{"formula": "amorphous oxide with a metal composition of In:Ga:Zn = 1:3:6", "case": "In atom (neighbours O at 2.11, 2.12, 2.15 and 2.21 Å; nearest metal Ga at 3.24 Å; 2.31 Å from the defect) with the most spin in its sphere at an O vacancy (charge +1; the missing O was bonded to 3 In and 1 Zn; nearest metals In at 2.3 Å, Zn at 2.5 Å, In at 2.5 Å, In at 2.6 Å and In at 3.0 Å)", "xc": "LAK on r2SCAN geometries", "remark": "a learned potential made the glass; it may ionize in a larger cell; this form is never the stable one in HSE06", "s-channel spin population in the atom's projector augmented-wave sphere [electrons]": 0.101, "p component of the local spin magnetization in the PAW sphere [electrons]": 0.037, "d-orbital spin population in the atom's PAW sphere [electrons]": 0.004}
{"formula": "bixbyite In2O3", "sg": "#206", "case": "N_{O}–Si_{In} center, charge +3, spin 1/2, on the In site with 6 O at a mean 2.19 Å, about C1 symmetry, nucleus: In with 6 O at 2.12 to 2.31 Å, 3.21 Å from the atom with the most spin", "xc": "HSE06", "remark": "the isotropic part lacks core polarization", "smallest-magnitude principal component of the indium-115 hyperfine interaction [MHz]": 65.6, "intermediate-magnitude principal value of the ¹¹⁵In hyperfine tensor [MHz]": 65.9, "largest-magnitude principal value of the ¹¹⁵In hyperfine tensor [MHz]": 85.1}
{"formula": "4H-SiC", "case": "Cd_{Si}, 4H structure, h site of the Si sublattice, defect charge -2, 1 × 10^20 defects per cm³, scattering by free carriers omitted, mean over directions", "xc": "PBEsol (partly with r2SCAN force constants) + T-matrix and Boltzmann transport", "remark": "the same calculation in r2SCAN missed its lab check on dopants that give free carriers; the defect's scattering is probably a little low; from a small supercell, whose images affect the defect strongly", "lattice thermal conductivity suppression (1 − κ_L/κ_L,0) at 300 K [%]": 64, "increase in thermal resistivity at 300 K [m K/kW]": 4.2}
{"formula": "gas-phase reaction PMe2(tBu) → PMe2 + tBu", "xc": "CCSD(T)//PBE0-D3(BJ)", "bond dissociation enthalpy (BDE) at 298 K [kJ mol⁻¹]": 280.6}
{"formula": "hydroxylated β-Ga2O3(010) surface (5.8 terminal OH nm⁻², 5.8 bridging OH nm⁻²)", "case": "reaction OH* + EtSH → SEt* + H2O (surface group's replacement), 1.37 nm² supercell", "xc": "transition-state theory on ωB97M-V//r2SCAN+rVV10", "remark": "not checked against measurements; the products lie above the transition state", "log10 of the reaction rate per free site in s⁻¹ from the gas at 1 Torr and 100 °C": 3.3, "log10 of the reaction rate per free site in s⁻¹ from the gas at 1 Torr and 200 °C": 2.7, "log10 of the reaction rate per free site in s⁻¹ from the gas at 1 Torr and 300 °C": 2.3, "log10 of the reaction rate per free site in s⁻¹ from the gas at 1 Torr and 400 °C": 2.1, "log10[k(100 °C)/s⁻¹], starting from the adsorbed state": 6.9, "log10[k(200 °C)/s⁻¹], starting from the adsorbed state": 8.2}
{"formula": "gas-phase reaction CuCp(CO) → CuCp + CO", "xc": "PBE0-D3(BJ)", "remark": "this method missed its lab check", "bond dissociation enthalpy (BDE) at 298 K [kJ mol⁻¹]": 205.3, "ΔS(298 K, 1 bar) for the reaction [J/(mol K)]": 154}
{"formula": "vacant O site near the boundary between non-crystalline SiO2 and non-crystalline InGaZnO4", "case": "at a depth of 5.6 Å in amorphous SiO2 from interface 1", "xc": "HSE06", "remark": "one site in one model; shallow levels aren't counted", "charge state stable throughout the band gap of amorphous InGaZnO4 [e]": 2}
{"formula": "amorphous GaZnO_x (Ga/Zn = 1/1)", "case": "O atom (bonded to 4 Zn; 3.14 Å from the defect) at an O vacancy holding two H (charge +2; as one H on metal and a hydroxyl; the missing O was bonded to 2 Ga and 2 Zn; nearest metals Ga at 1.8 Å, Zn at 2.6 Å, Zn at 2.9 Å, Ga at 3.0 Å and Zn at 3.1 Å)", "xc": "r²SCAN", "remark": "not checked against measurements; a learned potential made the glass; without the cell's charged background, about 0.2 eV higher per unit of positive charge; with the core hole its sign may differ", "ΔE_B(O 1s, initial state) with respect to the pristine-film O average [eV]": 0.26, "initial-state contribution to the O 1s binding energy shift, referenced to the same atom with no defect present [eV]": 0.14}
{"formula": "isolated system of one neutral magnesium atom and one neutral phosphorus atom", "case": "lowest state found, E(AB) − E(A) − E(B)", "xc": "scalar-relativistic PBE0", "remark": "not checked against measurements", "interatomic potential at 0.9 Å [eV]": 70.22, "interatomic potential at 1 Å [eV]": 47.83, "interatomic potential at 1.1 Å [eV]": 33.65, "interatomic potential at 1.2 Å [eV]": 24.13, "interatomic potential at 1.3 Å [eV]": 17.39, "interatomic potential at 1.4 Å [eV]": 12.44}
{"formula": "Mo((CH3)3CN)(N(CH3)2) adsorbed on Si-terminated tetragonal MoSi2(112)", "xc": "optB88-vdW//rev-vdW-DF2", "remark": "the same calculation in rev-vdW-DF2 missed its lab check", "reaction energy to form it from solid molybdenum and gaseous CH4, NH3 and H2 [eV]": 2.46}
{"formula": "hexagonal La2O3", "sg": "P-3m1", "case": "In migration by the interstitial mechanism, path: the lowest for long-range travel within one plane, charge +1", "xc": "PBEsol", "remark": "not checked against measurements", "E_m [eV]": 0.98}
{"formula": "gaseous RhF(NH2)", "case": "name: amidofluororhodium", "xc": "binary-encounter-Bethe (BEB) theory on Hartree-Fock orbitals with an ωB97M-V threshold", "remark": "not checked against measurements; its ionization threshold is unsure; Hartree-Fock's electronic state may differ from DFT's; a ground state's spin is unsure", "total ionization cross section at an incident electron energy of 10 eV [Å²]": 0.0468, "total ionization cross section at an incident electron energy of 12 eV [Å²]": 0.263, "total ionization cross section at an incident electron energy of 15 eV [Å²]": 0.838, "total ionization cross section at an incident electron energy of 20 eV [Å²]": 2.36, "total ionization cross section at an incident electron energy of 30 eV [Å²]": 4.84, "total ionization cross section at an incident electron energy of 50 eV [Å²]": 7.15}
{"formula": "EtNH2 adsorbed on fluorinated α-Al2O3(0001), with 15.3 bridging F per nm²", "case": "molecular adsorption, coverage 0.73 nm⁻²", "xc": "rev-vdW-DF2//r2SCAN+rVV10", "remark": "not checked against measurements", "adsorption energy (negative if bound) [eV]": -0.26}
{"formula": "P42/nmc-phase ZrO2 with 3.12% Al and 3.12% Gd cation substitution, compensated by vacancies on 1.56% of the O sites", "case": "stress-free, Zr30AlGdO63 SQS supercell, one configuration", "xc": "r²SCAN", "remark": "the same calculation in r2SCAN+rVV10 missed its lab check", "tr(ε^S)/3 (static, relative)": 49.3, "smallest principal value of ε_r^S (static)": 19.7, "intermediate principal static dielectric constant (strain-clamped)": 59.8, "largest principal static relative permittivity ε^S": 68.4}
{"formula": "α-quartz GeO2", "case": "V_{Ge}–V_{O} center, lowest-energy configuration for each charge state", "xc": "HSE06", "remark": "the supercell may bias an open shell's anisotropy; not checked against measurements", "change in defect formation energy at -1.5% volumetric strain under hydrostatic deformation, charge state +1, Fermi level at the VBM [meV]": -64, "change in defect formation energy at +1.5% volumetric strain under hydrostatic deformation, charge state +1, Fermi level at the VBM [meV]": 59, "strain-induced shift in formation energy under -2% in-plane biaxial strain on (001), q = +1, E_F = E_VBM [meV]": -214, "strain-induced shift in formation energy under +2% in-plane biaxial strain on (001), q = +1, E_F = E_VBM [meV]": 206, "strain-induced shift in formation energy for the lowest-energy defect orientation, uniaxial stress along [100], -1% strain, q = +1, E_F = E_VBM [meV]": -151, "strain-induced shift in formation energy for the lowest-energy defect orientation, uniaxial stress along [100], +1% strain, q = +1, E_F = E_VBM [meV]": -42}
{"formula": "clean monoclinic HfO2(-111) slab", "case": "C atom (bonded to 3 H and Si; one of 6 alike) of intact adsorbed SiMe3(NHSiMe3), adsorbate coverage of 0.76 per nm²", "xc": "r2SCAN+rVV10", "remark": "at best metastable, as a reacted form is lower", "C-H bond distance [angstrom]": 1.09, "C-Si bond distance [angstrom]": 1.87, "vertical distance above the highest heavy atom of the adsorbate-free surface [angstrom]": 3.5}
{"formula": "bare C54-TiSi2(001)", "case": "surface Ti atom (bonded to H and 8 Si; level with the adsorbate-free surface's top heavy atom) beside reacted SiHMe3 (split into C3H9Si (on Si and Ti) and H (on Si and Ti)), coverage 0.64 per nm²", "xc": "r2SCAN ΔSCF on r2SCAN+rVV10 geometries", "remark": "its lab check passed, but had no case like this; the thin slab distorts; the surface is metastable, as it has a lower form; its calibration, in a metal, may not carry over; other products may be lower", "binding energy of the Ti 2p3/2 photoemission line (zero at the Fermi level, calibrated using one measured line) [eV]": 453.83}
{"formula": "(21-34) twin boundary of MoP with the WC structure", "xc": "r2SCAN + Landauer transport", "remark": "this method missed its lab check on pure metals' clean boundaries", "area-normalized resistance [fΩ m²]": 1.84, "mean electron reflectance [%]": 56.7, "Landauer conductance per unit area [×10¹⁵ S/m²]": 0.3087}
{"formula": "amorphous oxide with a metal composition of In:Ga:Zn = 5:1:3", "case": "Zn atom (bonded to 4 O; 2.36 Å from the defect) at interstitial H (charge -1; as a hydroxyl; nearest metals Zn at 2.4 Å, Zn at 2.4 Å, In at 2.7 Å, In at 2.7 Å and Ga at 2.7 Å)", "xc": "r²SCAN", "remark": "not checked against measurements; a learned potential made the glass; it may ionize in a larger cell; metals trap two of the electrons, and in HSE06 such forms are almost never as stable as charge +1; without the cell's charged background, about 0.2 eV higher per unit of positive charge; with the core hole its sign may differ", "ΔE_B(Zn 1s, initial state) with respect to the pristine-film Zn average [eV]": 0.20, "initial-state contribution to the Zn 1s binding energy shift, referenced to the same atom with no defect present [eV]": 0.30}
{"formula": "Cl/Si(111)", "case": "reaction SiCl2(g) + Cl* → SiCl3* (insertion in a surface bond) at a surface Si atom, 1.15 nm² supercell", "xc": "HSE06-D3(BJ)//r2SCAN+rVV10 with a ωB97M-V cluster correction", "remark": "not checked against measurements", "activation energy from the adsorbed state [eV]": 1.11, "TS energy vs. separated reactants [eV]": 0.77, "reverse barrier height E_b,rev [eV]": 1.45, "overall reaction barrier, maximum energy rise from any state to a subsequent state [eV]": 1.11}
{"formula": "lanthanum-doped AlN, rocksalt phase, doping level 8.33% of cation sites", "case": "stress-free, Al44La4N48 SQS supercell, one configuration", "xc": "LDA", "remark": "the same calculation in HSE06 missed its lab check", "theoretical bandgap (counting any defect levels) [eV]": 2.4}
{"formula": "La2Te5", "sg": "Cmcm", "case": "r2SCAN structure, axes a < c < b", "xc": "r2SCAN + SOC", "remark": "without dispersion, so weakly bound layers or chains may lie too far apart", "average carrier speed at the Fermi level [×10⁵ m/s]": 13.8}
{"formula": "N2H4(ads) → 2 NH2(ads) on Mo(110) with 10.7 preadsorbed O atoms per nm²", "case": "supercell area of 1.12 nm²", "xc": "harmonic transition-state theory on rev-vdW-DF2", "remark": "this method missed its lab check on clean surfaces' barriers; the layer has a lower arrangement that the search missed", "log10 k_fwd (s⁻¹) at 200 °C": 5.1, "log10 k_fwd (s⁻¹) at 300 °C": 6.5, "log10 k_fwd (s⁻¹) at 400 °C": 7.6, "log10 of the backward rate constant in site⁻¹ s⁻¹ at 300 °C and unit coverages": -14.3}
{"formula": "one excess Na atom in amorphous Si-rich silicon nitride (SiN) hydrogenated to 13 at.% H", "case": "net charge +1, Fermi energy at midgap, cell average over ground-state sites", "xc": "PBEsol on r2SCAN geometries", "remark": "not checked against measurements; the glass is a bond-switching model", "solution energy with bulk sodium as the reference state [eV]": -0.78, "dissolution energy with respect to a free Na atom [eV]": -1.93}
{"formula": "theta-TaN", "sg": "#187", "case": "r2SCAN-relaxed structure", "xc": "r2SCAN + SOC + Boltzmann transport with a constant mean free path", "remark": "the same calculation in r2SCAN missed its lab check; its Fermi surface is small, so slight doping could change this greatly", "Hall carrier density at 295 K from the absolute value of the average Hall coefficient [×10²² cm⁻³]": 0.00944, "Hall mobility μ_H at 295 K per nanometer of mean free path [cm² V⁻¹ s⁻¹]": 9.79}
{"formula": "decomposition of surface-bound CH3CH to CH2CH* and H* on Ru/Si-terminated CsCl-type RuSi (110)", "xc": "optB88-vdW//rev-vdW-DF2", "remark": "not checked against measurements", "ΔE_r (each adsorbed species calculated separately) [eV]": -0.10}
{"formula": "ionizing electron–BH3(CO) collision in the gas phase that yields the BH3 cation, a neutral CO fragment and 2 free electrons", "xc": "r2SCAN-D4//ωB97X-D3(BJ)", "remark": "not checked against measurements", "0 K thermochemical threshold energy [eV]": 13.19}
{"formula": "adatom-bearing Rh(111)", "case": "added Rh atom (originally bonded to 3 Rh) carrying 1 hfac, 1.55 nm² supercell", "xc": "r2SCAN+rVV10", "remark": "r2SCAN+rVV10's magnetism here may be an artefact", "net Bader charge on the Rh atom [e]": 0.37, "total Bader charge of the ligands [e]": -1.18, "outward movement of the Rh atom [angstrom]": -0.06, "shortest rhodium–surface bond length [angstrom]": 2.38, "number of remaining Rh–surface bonds": 4}
{"formula": "gas-phase reaction TeI2 + H2O → TeI(OH) + HI", "xc": "r2SCAN-D4//PBE0-D3(BJ)", "remark": "not checked against measurements; the barrier from the reactants' complex may be much higher", "Δ‡H (one step, 298 K, from separated reactants) [kJ mol⁻¹]": 121.7}
{"formula": "amorphous In-Ga oxide (In:Ga = 3:1)", "case": "In atom (with a share of the trapped electrons; neighbours O at 2.12, 2.22, 2.24, 2.27 and 2.61 Å; nearest metal In at 2.79 Å; 5.37 Å from the defect) at an O vacancy holding one H (charge -1; as H on metal; the missing O was bonded to 3 In and 1 Ga; nearest metals Ga at 1.6 Å, In at 2.3 Å, In at 2.6 Å, In at 3.0 Å and In at 3.6 Å)", "xc": "r²SCAN", "remark": "such values missed their lab check, which had only other elements; a learned potential made the glass; it may ionize in a larger cell; metals trap two of the electrons, and in HSE06 such forms are almost never as stable as charge +1", "¹¹⁵In quadrupole coupling C_Q (eQV_zz/h) [MHz]": -154, "EFG tensor asymmetry": 0.54}
{"formula": "gas-phase DEA reaction SnF2(NH2) + e⁻ → SnF(NH2)⁻ + F", "xc": "CCSD(T)//ωB97X-D3(BJ)", "remark": "not checked against measurements", "0 K thermochemical threshold energy [eV]": 2.35}
{"formula": "gaseous Bi(NH2)⁻", "case": "doublet, anion of: amidobismuth", "xc": "ωB97X-D3(BJ)", "E_ZPE [eV]": 0.651}